tin carbide (Sn7C) (space group #25) was studied in DFT-PBEsol, where its formation enthalpy equals 0.36 eV atom⁻¹.
Within DFT-PBEsol, magnesium hafnium titanium oxide (Mg2HfTiO6) (space group #146) (remark: without LO-TO splitting) is found to have a highest optical phonon frequency at Γ of 760 cm⁻¹.